| Crystal | Case | Theory | Remark | Cation relaxation energy (E_relaxed − E_neutral geometry) [eV] |
|---|---|---|---|---|
| gaseous CuF(NH2) | name: amidofluorocopper | ωB97M-V//ωB97X-D3(BJ) | a ground state's spin is unsure | -0.21 |